DFT results

Ti2Al (P63/mmc) was studied in r2SCAN, where its K0 equals 123 GPa.

ZrAu2Ga (I4/mmm) was studied in PET-OMAD-S (machine-learned potential), where its K0 equals 132 GPa.

ordered Lu2Se2.5S0.5 (Pm) was studied in PET-MAD-S 1.6 (machine-learned potential), where its K0 equals 43 GPa.

Within PBEsol, Au2CaSiS4 (Pmn2_1) is found to have a K0 of 43 GPa.

Pb3Ge5 (Pmm2) was studied in PBEsol, where its K0 equals 46 GPa.

Within PBEsol, ordered In0.4Ga0.2Al0.4N (I-4m2) is found to have a K0 of 170 GPa.

Within PBEsol, Ti4IrAu (P4/mmm) is found to have a K0 of 168 GPa.

Within PBEsol, MoTaAlC (P-6m2) is found to have a K0 of 202 GPa.

Within PBEsol, MgAg2GeS4 (I-4) is found to have a K0 of 65 GPa.

Within PET-OMat-S (machine-learned potential), WMo2Ni (I4/mmm) is found to have a K0 of 238 GPa.

NbCr3 (Immm) was studied in PBEsol, where its K0 equals 242 GPa.

Within HSE06, RbZnAlBr6 (P312) is found to have a K0 of 16 GPa.

GaAl2P2Sb (P3m1) was studied in PBEsol, where its K0 equals 72 GPa.

ordered InAs0.25P0.25Sb0.5 (Cm) was studied in SevenNet-l3i5 (machine-learned potential), where its K0 equals 43 GPa.

Within PBEsol, AlCoMoNi (Pmmm) is found to have a K0 of 202 GPa.

Within PBEsol, Zr2Mo3Ir (R-3m) is found to have a K0 of 220 GPa.

CsBeCl3 (C2/m) was studied in PBEsol, where its K0 equals 11 GPa.

CuAgGa2S2Se2 (P1) was studied in PBEsol, where its K0 equals 72 GPa.

Within SevenNet-l3i5 (machine-learned potential), ordered In0.2Ga0.8Sb (I-4m2) is found to have a K0 of 26 GPa.

Within MACE-MPA-0 (machine-learned potential), TiInSeS (R3m) is found to have a K0 of 37 GPa.

Within PBEsol, RuCu2Ag (P3m1) is found to have a K0 of 185 GPa.

ordered BaSb1.5As0.5Bi (P1) was studied in PET-OMat-S (machine-learned potential), where its K0 equals 25 GPa.

ZrPt5 (Cmmm) was studied in EAM (force field), where its K0 equals 171 GPa.

Within PET-OMAD-S (machine-learned potential), YScV2O8 (I-4m2) is found to have a K0 of 141 GPa.